DFT results

SiH2N(CH3)2 adsorbed on Mo(321) by rev-vdW-DF2 => d_min(N–Mo), adsorbate N to surface Mo 2.45 Å, d_min(Si–Mo), adsorbate Si to surface Mo 2.47 Å, d_min(H–Mo), adsorbate H to surface Mo 1.89 Å, length of the longest C-N bond within the adsorbed species 1.48 Å, length of the N–Si bond in the adsorbed state 1.85 Å, length of the longest Si-H bond within the adsorbed species 1.68 Å